SnGeTeSe in Cm by B3LYP (remark: doubtful: it includes the strain energy of another functional's geometry) → excess enthalpy over a mechanical mixture of Cm SnGeTe₂ and Cm SnGeSe₂ 12.77 meV per atom
Sn2Ge2TeSe3 in Cm by PBEsol (remark: doubtful: the cell and its end members may not have kept one structure) → excess enthalpy over a mechanical mixture of Cm SnGeTe₂ and Cm SnGeSe₂ 5.924 meV per atom